Computed values

1. Mn2I3Br (P3m1): r2SCAN+rVV10 density 4.98 g/cm³, energy above competing phases 13 meV/atom, cohesive energy 3.03 eV/atom
2. NiAu(CN)$_3$ (C2/m, monoclinic): DFT-r2SCAN density 4.54 g/cm³, energy above competing phases 450 meV/atom, cohesive energy 5.22 eV/atom
3. Ni$_4$GaAl$_2$Si (P4/mmm, tetragonal): DFT-r2SCAN density 6.95 g/cm³, energy above competing phases 49 meV/atom, cohesive energy 4.69 eV/atom, states at Fermi level 0.34 per eV per atom
4. NaIn$_3$As$_2$Te$_2$ (Pmc2$_1$, orthorhombic): r2SCAN+rVV10 density 4.96 g/cm³, cohesive energy 3.04 eV/atom